AgAlSe2(101)/In4Sn3O12(001) junction; r²SCAN+rVV10 with HSE06 band edges; VBO (AgAlSe2 − In4Sn3O12): 2.41 eV; CBO (AgAlSe2 − In4Sn3O12): 1.94 eV
SrNb2O6(010)/Bi2Sn2O7(110) junction; r²SCAN+rVV10 with HSE06 band edges; VBO (SrNb2O6 − Bi2Sn2O7): -0.655 eV; CBO (SrNb2O6 − Bi2Sn2O7): 0.345 eV
AlGaAs2(100) [zincblende (110)]/Ge(110) junction; r²SCAN+rVV10 with HSE06 band edges; VBO (AlGaAs2 − Ge): -0.965 eV; CBO (AlGaAs2 − Ge): 0.114 eV
BaMg2As2(0001)/CaF2(110) junction, coincidence cell 3; r²SCAN+rVV10 with HSE06 band edges; VBO (BaMg2As2 − CaF2): 6.30 eV; CBO (BaMg2As2 − CaF2): -1.62 eV
Pna21 ZnGeN2(100) on Fm-3m HfO2(111), fit 2; r²SCAN+rVV10 with HSE06 band edges; VBO (ZnGeN2 − HfO2): 1.60 eV; CBO (ZnGeN2 − HfO2): -0.565 eV
PtS(112)/KNO3(11-20) junction; r²SCAN+rVV10 with HSE06 band edges; VBO (PtS − KNO3): 3.43 eV; CBO (PtS − KNO3): -0.0533 eV
HfO2(010) [Pbca]/cubic ZrO2(110) junction, coincidence cell 2; r²SCAN+rVV10 with HSE06 band edges; VBO (HfO2 − ZrO2): 0.115 eV; CBO (HfO2 − ZrO2): 1.13 eV
Rb2PtC2(10-10)/BeO(10-10) junction; r²SCAN+rVV10 with HSE06 band edges; VBO (Rb2PtC2 − BeO): 6.01 eV; CBO (Rb2PtC2 − BeO): -2.10 eV
Sr2TiO4(001)/InP(100) junction; r²SCAN+rVV10 with HSE06 band edges; VBO (Sr2TiO4 − InP): -2.32 eV; CBO (Sr2TiO4 − InP): -0.166 eV
R-3c LaAlO3(10-14) on Pnma Sb2S3(100); r²SCAN+rVV10 with HSE06 band edges; VBO (LaAlO3 − Sb2S3): -1.95 eV; CBO (LaAlO3 − Sb2S3): 1.51 eV
CdP2(100)/Bi2O2Se(112) junction; r²SCAN+rVV10 with HSE06 band edges; VBO (CdP2 − Bi2O2Se): 0.509 eV; CBO (CdP2 − Bi2O2Se): 1.68 eV
Cs2HgO2(001)/Mg2Ge(110) junction; r²SCAN+rVV10 with HSE06 band edges; VBO (Cs2HgO2 − Mg2Ge): -0.277 eV; CBO (Cs2HgO2 − Mg2Ge): 2.71 eV
ZrSe2(0001)/InSb(110) junction; r²SCAN+rVV10 with HSE06 band edges; VBO (ZrSe2 − InSb): -0.664 eV; CBO (ZrSe2 − InSb): 0.0930 eV
NiWO4(010)/BeO(11-20) junction; r²SCAN+rVV10 with HSE06 band edges; VBO (NiWO4 − BeO): 0.276 eV; CBO (NiWO4 − BeO): -5.43 eV
Cmcm BaPdS2(010) on F-43m GaAs(110); r²SCAN+rVV10 with HSE06 band edges; VBO (BaPdS2 − GaAs): -0.883 eV; CBO (BaPdS2 − GaAs): -0.986 eV
SrY2O4(001)/SiO2(100) [P41212] junction; r²SCAN+rVV10 with HSE06 band edges; VBO (SrY2O4 − SiO2): 1.12 eV; CBO (SrY2O4 − SiO2): -1.13 eV